First-principles data

ZnCdGaNO2 (space group P21); r2SCAN; calculated band gap 0.96 eV
Eu2PtCuAl4 (space group Pm); HSE06; calculated band gap 0.00 eV
MgGa2 (space group P63/mmc); HSE06; calculated band gap 0.00 eV
CdInPSe (space group R3m); GW (G0W0 from PBEsol); calculated band gap 1.06 eV
BaMn2Ge2 (space group I4/mmm), (101) surface, 7.7 Å film; r2SCAN; calculated band gap 0.00 eV
BaYAgSe3 (space group Cmcm); vdW-DF3-opt2; calculated band gap 1.33 eV
Cs2LiFeCl6 (space group Fm-3m), (110) surface, 10.6 Å film; HSE12s (remark: not the ground state); calculated band gap 2.78 eV
TiRhZn (space group P-3m1), (11-20)-oriented surface, 8.7 Å thin film; r2SCAN; calculated band gap 0.00 eV
Cd2Hg2Mg5ZnSe10 (space group Pm); r2SCAN50; calculated band gap 3.76 eV
Pb4Cd3Te2SSe4 (space group Cm); HSE06; calculated band gap 0.65 eV
Sc3NiGa3Ge2 (space group P-62m); HSEsol; calculated band gap 0.00 eV
Sr2SbBr (space group R-3m), (11-20)-oriented surface, 7.1 Å thin film; HSE12; calculated band gap 1.05 eV